Within r²SCAN, a pair made of an interstitial carbon atom and an aluminum monovacancy in zirconium trialuminide (I4/mmm, tetragonal) (vacancy on the 4e Al site, in a hole beside the vacant site, D023 structure) (remark: not checked against measurements) is found to have a formation energy relative to that of off-center C on Al's site, at the 4e Al site of -0.40 eV, a formation energy above that of the most favorable C site, at the Al-rich extreme where the formation energy of a native defect falls to zero of 1.84 eV, a formation energy above that of the most favorable C site, at the Zr-rich extreme where the formation energy of a native defect falls to zero of 0.81 eV and a ΔE_f relative to the most stable C site (midpoint chemical potentials) of 1.28 eV.